DFT results

beta-NaFeO2-type cadmium germanium nitride; r²SCAN, without spin-orbit coupling, at 300 K; electron DOS mass: 0.16 m_e; hole density-of-states effective mass: 4.74 m_e
Im-3m Na(110) on P-62m Pd2Ge(10-10), fit 2; r²SCAN+rVV10; W_sep: 1.51 J/m2; shortest distance across the interface: 2.80 Å; work function of Na minus that of Pd2Ge: -1.87 eV
orthorhombic Au2O3 (010) deposited on rhombohedral YOF (0001), fit 2; r²SCAN+rVV10; W_sep: 0.796 J/m2; shortest distance across the interface: 2.02 Å; interfacial dipole: 1.29 eV
tetragonal FePd (100)/tetragonal CuGaS2 (110); r²SCAN+rVV10 with HSE06 band edges (remark: this method failed a lab check: a barrier's change between two metals on one substrate); n-type Schottky barrier height: 1.03 eV; p-type Schottky barrier height: 1.15 eV
Fm-3m TiN(100) on F-43m DyNiSb(100); r²SCAN+rVV10 with HSE06 band edges (remark: this method failed a lab check: a barrier's change between two metals on one substrate; 4f levels left out); n-type Schottky barrier height: 0.171 eV; p-type Schottky barrier height: 0.261 eV
cubic GaAs (111)B covered by trigonal MgBr2 (0001); r²SCAN+rVV10 with HSE06 band edges; ΔEv (MgBr2 relative to GaAs): -3.94 eV; ΔEc (MgBr2 relative to GaAs): 0.217 eV
orthorhombic Nd2S3 (101) deposited on tetragonal Bi2O2Se (103); r²SCAN+rVV10; W_sep: 0.742 J/m2; shortest distance across the interface: 2.28 Å; interfacial dipole: 0.204 eV
bilayer with PtTeSe on top of SnSe2; r²SCAN+rVV10 with HSE06 band edges (remark: this method failed a lab check: barrier for holes); ΔEv (SnSe2 relative to PtTeSe): -0.880 eV